Computed values

Pd7Ga (Fm-3m) | r²SCAN+SOC | volume: 15 Å³ per atom
Ta5Rh2 (I4/mmm) | DFT (PBEsol) | lowest optical phonon at the zone centre (negative if imaginary): 63.62 cm⁻¹